Compound, Symmetry, Theory, Result
lanthanum zinc gallium germanide (La2Zn4GaGe3), #115, r²SCAN, free-carrier plasma energy without interband screening 4.05 eV; lowest of the three principal unscreened plasma energies 2.05 eV; ħω of the lowest plasmon 13.41 eV; α_s (opaque sample) 40 %; VLT (10 nm film) 18 %; hyperbolic window width 0.07 eV
Ti2FeNiRh2Al2, #115, r²SCAN, bulk modulus B 185 GPa